{"compound": "reaction Co(EtCp)* → Co(cyclo[C(CHCH3)CHCHCHCH])* + H* on Co/Si-terminated CoSi2(110)", "method": "harmonic transition-state theory on optB88-vdW//rev-vdW-DF2", "remark": "the same calculation in rev-vdW-DF2 missed its lab check on barriers", "log10(k_f/s⁻¹) at 200 °C": 4.9, "log10(k_f/s⁻¹) at 300 °C": 6.2, "log10(k_f/s⁻¹) at 400 °C": 7.1}
{"compound": "reaction Rh(CH2CHCHCH2)(Cp)* + O* → Rh(CH2CHCHCH2)* + cyclo[CH(O)CHCHCHCH]* on Rh(211)", "method": "harmonic transition-state theory on RPBE//rev-vdW-DF2", "remark": "the path may rise further; a much lower path may exist; only an estimate, as no saddle converged", "log10(k_f/s⁻¹) at 200 °C, per site at unit coverages": -19.7, "log10(k_f/s⁻¹) at 300 °C, per site at unit coverages": -14.2, "log10(k_f/s⁻¹) at 400 °C, per site at unit coverages": -10.4, "log10 of the reverse rate constant in s⁻¹ at 300 °C, per site at unit coverages": -18.2}
{"compound": "reaction Mo((CH3)3CN)2(N(CH3)2)2* → Mo((CH3)3CN)(N(CH3)2)2* + (CH3)3CN* on Mo(110) precovered with 11.4 Si per nm²", "system": "surface cell area 1.75 nm²", "method": "harmonic transition-state theory on RPBE//rev-vdW-DF2", "remark": "the surface itself rearranges; may be too fast, as any rise to the separated fragments isn't counted; the reactant is unbound in this method, so this means little", "log10(k_f/s⁻¹) at 200 °C": 3.6, "log10(k_f/s⁻¹) at 300 °C": 5.3, "log10(k_f/s⁻¹) at 400 °C": 6.5}
{"compound": "PCH3* → CH3* + P* step on the (101) face of Al/Cu-terminated θ-CuAl2", "method": "harmonic transition-state theory on optB88-vdW//rev-vdW-DF2", "remark": "the same calculation in rev-vdW-DF2 missed its lab check on barriers", "log10(k_f/s⁻¹) at 200 °C": 0.9, "log10(k_f/s⁻¹) at 300 °C": 2.9, "log10(k_f/s⁻¹) at 400 °C": 4.4, "log10 of the reverse rate constant in s⁻¹ at 300 °C, per site at unit coverages": 1.1}
{"compound": "Ir(cyclo[C(CH2)CHCHCHCH])(chd)* dissociation on Ir(100) (forming Ir(chd)* + cyclo[C(CH2)CHCHCHCH]*)", "system": "chd: 1,3-cyclohexadiene", "method": "harmonic transition-state theory on optB88-vdW//rev-vdW-DF2", "remark": "the same calculation in rev-vdW-DF2 missed its lab check on barriers; an adsorbate's ring lies on the surface, and has nearly left its metal; the barrier may be far too high, as the path may not begin at the reactant's lowest pose", "log10(k_f/s⁻¹) at 200 °C": -0.8, "log10(k_f/s⁻¹) at 300 °C": 1.5, "log10(k_f/s⁻¹) at 400 °C": 3.1}
{"compound": "dissociation of adsorbed SiBr2N(CH3)2 into adsorbed SiBrN(CH3)2 and adsorbed Br on the Si-terminated (021) surface of C49-TiSi2 (indexed with a < c < b)", "method": "harmonic transition-state theory on optB88-vdW//rev-vdW-DF2", "remark": "the same calculation in rev-vdW-DF2 missed its lab check on barriers", "log10(k_f/s⁻¹) at 200 °C": 11.2, "log10(k_f/s⁻¹) at 300 °C": 11.4, "log10(k_f/s⁻¹) at 400 °C": 11.5, "log10 of the reverse rate constant in s⁻¹ at 300 °C, per site at unit coverages": 5.4}
{"compound": "reaction of adsorbed N2H4 with adsorbed F to give adsorbed NH2NH and adsorbed HF on Ru(0001) pre-covered with 11.8 F atoms per nm²", "system": "surface cell area 1.02 nm²", "method": "harmonic transition-state theory on optB88-vdW//rev-vdW-DF2", "remark": "the same calculation in rev-vdW-DF2 missed its lab check on clean surfaces' barriers", "log10(k_f/s⁻¹) at 200 °C, per site at unit coverages": 2.3, "log10(k_f/s⁻¹) at 300 °C, per site at unit coverages": 4.2, "log10(k_f/s⁻¹) at 400 °C, per site at unit coverages": 5.5}
{"compound": "the reaction Si(CH3)3(OCH(CH2N(CH3)2)(CH3))* → dmap* + Si(CH3)3* on Cu(111)", "system": "dmap: 1-dimethylamino-2-propoxide", "method": "harmonic transition-state theory on optB88-vdW//rev-vdW-DF2", "remark": "the same calculation in rev-vdW-DF2 missed its lab check on barriers", "log10(k_f/s⁻¹) at 200 °C": -6.1, "log10(k_f/s⁻¹) at 300 °C": -3.1, "log10(k_f/s⁻¹) at 400 °C": -1.0, "log10 of the reverse rate constant in s⁻¹ at 300 °C, per site at unit coverages": 0.8, "log10 of the reaction probability per incident gas molecule at 300 °C": -12.1}
{"compound": "dissociation of adsorbed N(CH3)3 into CH3N(CH2)CH3* and H* on Al-terminated NiAl(100)", "method": "harmonic transition-state theory on rev-vdW-DF2", "remark": "this method missed its lab check on barriers", "log10(k_f/s⁻¹) at 200 °C": 2.6, "log10(k_f/s⁻¹) at 300 °C": 4.4, "log10(k_f/s⁻¹) at 400 °C": 5.6, "log10 of the reverse rate constant in s⁻¹ at 300 °C, per site at unit coverages": -2.9, "log10 of the reaction probability per incident gas molecule at 300 °C": -2.9}
{"compound": "MoCl4* → MoCl3* + Cl* on Si-terminated tetragonal MoSi2(112) with 16.9 preadsorbed Si atoms/nm²", "system": "surface cell area 1.24 nm²", "method": "harmonic transition-state theory on r2SCAN+rVV10//rev-vdW-DF2", "remark": "the same calculation in rev-vdW-DF2 missed its lab check on clean surfaces' barriers; the surface itself rearranges; the layer rearranges into a lower form than its reference; the layer has a lower arrangement that the search missed; counts from the reactant's rearranged layer; the barrier may be too low, as DFT didn't follow the whole path; may be too fast, as any rise to the separated fragments isn't counted", "log10(k_f/s⁻¹) at 200 °C": 12.6, "log10(k_f/s⁻¹) at 300 °C": 12.7, "log10(k_f/s⁻¹) at 400 °C": 12.8}
{"compound": "reaction Co(acac)3* → Co(CH3C(O)CHC(CH2)O)(acac)2* + H* on Co/Si-terminated CoSi(100) precovered with 3.8 I per nm²", "system": "1.56 nm² cell, acac: acetylacetonate", "method": "harmonic transition-state theory on rev-vdW-DF2", "remark": "this method missed its lab check on clean surfaces' barriers; the search may have missed a lower arrangement of the layer; may be too fast, as any rise to the separated fragments isn't counted", "log10(k_f/s⁻¹) at 200 °C": 2.1, "log10(k_f/s⁻¹) at 300 °C": 4.1, "log10(k_f/s⁻¹) at 400 °C": 5.5}
{"compound": "reaction Me-amd* → CH3CNCH3* + CH3N* on Al/Cu-terminated η2-CuAl(001) (axes b < c < a)", "system": "Me-amd: N,N'-dimethylacetamidinate", "method": "harmonic transition-state theory on optB88-vdW//rev-vdW-DF2", "remark": "the same calculation in rev-vdW-DF2 missed its lab check on barriers; a much lower path may exist", "log10(k_f/s⁻¹) at 200 °C": 0.7, "log10(k_f/s⁻¹) at 300 °C": 2.8, "log10(k_f/s⁻¹) at 400 °C": 4.3, "log10 of the reverse rate constant in s⁻¹ at 300 °C, per site at unit coverages": 3.7}
{"compound": "reaction Ru(chd)(CO)3* → Ru(chd)(CO)2* + CO* on Al-terminated RuAl(100) precovered with 1.2 chd per nm²", "system": "1.61 nm² cell, chd: 1,3-cyclohexadiene", "method": "harmonic transition-state theory on RPBE//rev-vdW-DF2", "remark": "the saddle has no imaginary mode on a rigid slab; DFT didn't follow the whole path; may be too fast, as any rise to the separated fragments isn't counted; the reactant is unbound in this method, so this means little", "log10(k_f/s⁻¹) at 200 °C": -0.5, "log10(k_f/s⁻¹) at 300 °C": 1.7, "log10(k_f/s⁻¹) at 400 °C": 3.3}
{"compound": "reaction Hf(cyclo[CCHCHCHCH])CpCl* → Hf(cyclo[CCHCHCHCH])(Cp)* + Cl* on Hf/N-terminated HfN(100)", "method": "harmonic transition-state theory on optB88-vdW//rev-vdW-DF2", "remark": "the same calculation in rev-vdW-DF2 missed its lab check on barriers", "log10(k_f/s⁻¹) at 200 °C": 1.4, "log10(k_f/s⁻¹) at 300 °C": 3.2, "log10(k_f/s⁻¹) at 400 °C": 4.6, "log10 of the reverse rate constant in s⁻¹ at 300 °C, per site at unit coverages": 5.1}
{"compound": "H2O* → OH* + H* elementary reaction on Si-terminated PtSi ((011) facet, axes b < a < c) with an O precoverage of 7.6 per nm²", "system": "surface cell area 1.58 nm²", "method": "harmonic transition-state theory on optB88-vdW//rev-vdW-DF2", "remark": "the same calculation in rev-vdW-DF2 missed its lab check on clean surfaces' barriers; the surface itself rearranges; the layer rearranges into a lower form than its reference; the layer has a lower arrangement that the search missed; counts from the reactant's rearranged layer; may include a further rebuilding of the surface; may be too fast, as any rise to the separated fragments isn't counted", "log10(k_f/s⁻¹) at 200 °C": 7.7, "log10(k_f/s⁻¹) at 300 °C": 8.6, "log10(k_f/s⁻¹) at 400 °C": 9.3}
{"compound": "reaction Al(N(CH3)2)2(iPr-amd)* → Al(N(CH3)2)2* + iPr-amd* on Al-terminated Ni2Al3(10-11)", "system": "iPr-amd: N,N'-diisopropylacetamidinate", "method": "harmonic transition-state theory on r2SCAN+rVV10//rev-vdW-DF2", "remark": "the same calculation in rev-vdW-DF2 missed its lab check on barriers", "log10(k_f/s⁻¹) at 200 °C": -2.7, "log10(k_f/s⁻¹) at 300 °C": 0.0, "log10(k_f/s⁻¹) at 400 °C": 1.9, "log10 of the reverse rate constant in s⁻¹ at 300 °C, per site at unit coverages": -7.5, "log10 of the reaction probability per incident gas molecule at 300 °C": -0.1}
{"compound": "HfF4(ads) → HfF3(ads) + F(ads) on HfSi(210) (Si termination, b < c < a setting)", "method": "harmonic transition-state theory on rev-vdW-DF2", "remark": "this method missed its lab check on barriers", "log10(k_f/s⁻¹) at 200 °C": 4.8, "log10(k_f/s⁻¹) at 300 °C": 6.3, "log10(k_f/s⁻¹) at 400 °C": 7.4, "log10 of the reverse rate constant in s⁻¹ at 300 °C, per site at unit coverages": 9.1, "log10 of the reaction probability per incident gas molecule at 300 °C": 0.0}